Computed values

Calculations on Au2GeS3 (Fdd2) with PET-OMat-S (machine-learned potential) yield a bulk elastic modulus of 28 GPa.
Calculations on La2Au3Sb (Pmm2) (+0.5% biaxial strain in the (001) plane) with PBE yield a distance from Sb to its farthest first-shell neighbor of 2.780 Å and a strain component in the direction normal to (001) of -0.455 %.
With PBE, we obtain for Mn6AuGaC2 (P4/mmm) a net spin moment of 1.44 μ_B/atom.
With PBEsol, we obtain for Ta3Nb3CN2 (P3m1) (-2.25% equibiaxial strain in (0001), other strain components zero) an electronic density of states near the Fermi level (within about 0.2 eV) of 0.378 states/eV per atom, an energy difference ΔE with respect to the unstrained lattice of 27.80 meV per atom and an average of the two in-plane principal stresses (tension taken as positive) of -15.18 GPa.
Calculations on Pb2ZrSnO6 (P4/mmm) with GW (G0W0 from PBE) yield a calculated bandgap of 2.89 eV.
Calculations on La2Co2AlAs (P4mm) (+1.5% isotropic strain within the (001) plane) with PET-OMat-S (machine-learned potential) yield a volume of 21.5 Å3/atom.
With MS2, we obtain for ZrTi3Se8 (P-4m2) (+1% biaxial strain in the (100) plane) an electronic density of states near the Fermi level (within about 0.4 eV) of 0.310 states/eV per atom.
Calculations on Cd2Zn3S4Se (R3m) (at p = 1 GPa) with r2SCAN+rVV10 yield a directional harmonic mean hole mass ⟨1/m_h*⟩⁻¹ of 0.365 m0.